DFT results

According to r2SCAN+rVV10 with HSE06 band edges, a tantalum interstitial defect in α-stannous oxide (remark: a lower state may be missing; this method missed its lab check) has a lowest stable charge state of 0.00 e.

According to r2SCAN+rVV10, a freestanding Hf0.5Zr0.5O2 membrane with (101) faces and 7 cation layers, derived from the polar oIII polymorph (Pca2_1) (polar axis c, Hf and Zr in alternate planes, bare) (remark: the same calculation in HSE06 missed its lab check; the k-mesh can miss a band edge) has a bulk-based ionization potential (IP) of the positive polar face of 5.67 eV and an ionization energy from the bulk VBM at the negative polar surface of 7.58 eV.

According to r2SCAN+rVV10, wurtzite Zn0.67Mg0.33O with Se on 8.33% of the anion sites (stress-free, one quasi-random Zn32Mg16O44Se4 cell) has a volume per cation of 24.77 Å3, a c/a ratio of 1.598 and a ū (cell-averaged internal parameter) of 0.3822.

At the RPBE//r2SCAN+rVV10 level, the ligand transfer O* + SF4 → O-SF3* + F*, which hands F to a top Ti atom (originally bonded to 5 O) on pristine (101) facet of anatase TiO2 (1.55 nm² cell) (remark: not checked against measurements; a ligand has nearly transferred in the adsorbed state) shows an adsorption energy E_ads prior to reaction, with negative values for exothermic adsorption of 0.03 eV.